DFT results

Q: What does rev-vdW-DF2 give for Cu(acac)2 adsorbed on Al-terminated θ-CuAl2(001) precovered with 5.5 CH3 per nm² (1.83 nm² cell, acac: acetylacetonate) (remark: a bond is so stretched that an adsorbate may be little more than its pieces; the layer rearranges into a higher form than its reference, and a lower one may exist)?
A: The nearest-neighbor distance from adsorbate Cu to surface Cu is 2.39 Å, the shortest Cu–Al bond length between adsorbate and surface is 2.46 Å, the shortest C–Al bond length between adsorbate and surface is 2.11 Å, the shortest O–Al bond length between adsorbate and surface is 1.79 Å, the d_max(C-C) within the adsorbate is 1.54 Å and the longest C–O bond in the adsorbed species is 1.50 Å.

Task: estimate the rev-vdW-DF2 result for CuO(iPr-amd) adsorbed on Cu(111) (iPr-amd: N,N'-diisopropylacetamidinate).
Answer: nearest-neighbor distance from adsorbate Cu to surface Cu 2.45 Å, shortest N–Cu bond length between adsorbate and surface 2.03 Å, shortest O–Cu bond length between adsorbate and surface 1.97 Å, d_max(C-C) within the adsorbate 1.54 Å, intramolecular Cu–N bond length of the adsorbed species 1.86 Å and longest C–N bond in the adsorbed species 1.48 Å